First-principles data

CaHfTiIr2 (space group #119) by DFT-r2SCAN → N(E_F) with SOC 0.64 per eV per atom, cohesive energy including spin-orbit coupling 5.90 eV per atom
Sc3Au2Ga (space group P4/mmm) by DFT-r2SCAN → partial DOS of Sc 3d states at E_F per eV and Sc atom 0.76, partial DOS of Au 5d states at E_F per eV and Au atom 0.093, partial DOS of Ga 4s states at E_F per eV and Ga atom 0.026, partial DOS of Ga 4p states at E_F per eV and Ga atom 0.19
Sc2Zn2Al (space group P4/mbm) by DFT-r2SCAN → absorption cross section per particle volume (C_abs/V) for a small sphere immersed in water, 400 to 700 nm 22 μm²/μm³, absorption cross section per particle volume (C_abs/V) for a small sphere immersed in water, 700 to 1350 nm 5.4 μm²/μm³
YPdGe2 (space group #63) by DFT-r2SCAN → ΔH_f -0.8 eV per atom
CoTaTe4 (space group #31) by r²SCAN+rVV10 → stiffness matrix element C11 121 GPa, stiffness matrix element C12 25.7 GPa, stiffness matrix element C13 17.2 GPa, stiffness matrix element C22 96.4 GPa, stiffness matrix element C23 19.7 GPa, stiffness matrix element C33 37.2 GPa
Ca2Mg3Ga2 (space group #12) by DFT-r2SCAN → absorption cross section per particle volume (C_abs/V) for a small sphere immersed in water, 400 to 700 nm 22 μm²/μm³, absorption cross section per particle volume (C_abs/V) for a small sphere immersed in water, 700 to 1350 nm 3.8 μm²/μm³
SrPt2As2 (space group #129) by DFT-r2SCAN → maximum ρλ over the transport axes 46.0 ×10⁻¹⁶ Ω m²
Sc4Ir3Pt (space group #123) by DFT-r2SCAN → imaginary part of the interband dielectric function at 0.5 eV 78, imaginary part of the interband dielectric function at 0.75 eV 59, imaginary part of the interband dielectric function at 1 eV 45, imaginary part of the interband dielectric function at 1.25 eV 34, imaginary part of the interband dielectric function at 1.5 eV 20, imaginary part of the interband dielectric function at 2 eV 9.9